GGA-PBE run on HfCoSi (F-43m) finished: frequency of the lowest Γ-point optical mode (negative values denote imaginary frequencies) = 190.0 cm^-1
GGA-PBEsol run on zinc-blende FeN, -0.8% uniaxial strain along [110] finished: frequency of the lowest Γ-point optical mode (negative values denote imaginary frequencies) = 649.7 cm^-1
PET-OMat-S (machine-learned potential) run on LaScFe2O6 (R32) finished: frequency of the lowest Γ-point optical mode (negative values denote imaginary frequencies) = -217.2 cm^-1
GGA-PBE run on Cu2PdSn (F-43m) finished: frequency of the lowest Γ-point optical mode (negative values denote imaginary frequencies) = 126.4 cm^-1
GGA-PBE run on InAl2N3 (P3m1), +3% uniaxial strain along [11-20], other dimensions held finished: frequency of the lowest Γ-point optical mode (negative values denote imaginary frequencies) = 109.5 cm^-1
GGA-PBEsol run on NaLiS2 (P3m1) finished: frequency of the lowest Γ-point optical mode (negative values denote imaginary frequencies) = -51.84 cm^-1
GGA-PBE run on LaScO3 (P3m1) finished: frequency of the lowest Γ-point optical mode (negative values denote imaginary frequencies) = 124.5 cm^-1
GGA-PBEsol run on Ruddlesden-Popper Sr2HfO4 (remark: doubtful) finished: frequency of the lowest Γ-point optical mode (negative values denote imaginary frequencies) = 45.94 cm^-1
GGA-PBE run on SrZrAs2 (R-3m) finished: frequency of the lowest Γ-point optical mode (negative values denote imaginary frequencies) = 106.7 cm^-1
MACE-MPA-0 (machine-learned potential) run on La3RuAl2O9 (Cmmm) finished: frequency of the lowest Γ-point optical mode (negative values denote imaginary frequencies) = -83.11 cm^-1
MACE-MPA-0 (machine-learned potential) run on NaSn3 (Pm-3m), +2.4% uniaxial strain along [001], other dimensions held finished: frequency of the lowest Γ-point optical mode (negative values denote imaginary frequencies) = 18.51 cm^-1
GGA-PBE run on Mg4CGe (P4/mmm) finished: frequency of the lowest Γ-point optical mode (negative values denote imaginary frequencies) = 122.9 cm^-1
PET-OMAD-S (machine-learned potential) run on CuS (P42/mmc) finished: frequency of the lowest Γ-point optical mode (negative values denote imaginary frequencies) = 117.3 cm^-1
r2SCAN+D3(BJ)-ATM run on β-InSe (P63/mmc), -4.5% biaxial strain in the (0001) plane, other dimensions held finished: frequency of the lowest Γ-point optical mode (negative values denote imaginary frequencies) = 19.66 cm^-1
PET-OMAD-S (machine-learned potential) run on MgBi (P-6m2), +2% biaxial strain in the (0001) plane finished: frequency of the lowest Γ-point optical mode (negative values denote imaginary frequencies) = 124.9 cm^-1
DFT-LDA run on InAlSb2 (P-4m2), at 4 GPa finished: frequency of the lowest Γ-point optical mode (negative values denote imaginary frequencies) = 35.93 cm^-1